According to r2SCAN+D3(BJ)-ATM, NiAs-type MgTe (+1.5% shear, axes [11̄00] and [112̄0]) has an ε_s of 17.4. As measured, unstrained MgTe (β, wurtzite, P63mc) has a static permittivity of 6.1.
According to r²SCAN, Cs₂TlVSe₄ (I4̄2m, tetragonal) (P = 2 GPa) has an ε_s of 10.8.
According to GGA-PBEsol, AgGaI₄ (I4̄, tetragonal) (P = 3 GPa) has an ε_s of 7.4.
At the r2SCAN+D3(BJ) level, YGa₄AlN₆ (P3m1, trigonal) shows an ε_s of 11.1.
At the r²SCAN level, CsAuZnTe₂ (Cmme, orthorhombic) shows an ε_s of 10.8.
At the r2SCAN+D3(BJ)-ATM level, ZnSiO₃ (R3c, rhombohedral) shows an ε_s of 24.7.
At the r2SCAN+D3(BJ)-ATM level, scheelite-type SrMoO₄ shows an ε_s of 9.2. In experiments on it, the static permittivity is 9.49 (ceramic, microwave frequency).
According to GGA-PBEsol, Ga2SeTe2 (Imm2) (+3% biaxial strain in the (001) plane, other dimensions held) (remark: doubtful) has an ε_s of 13.4.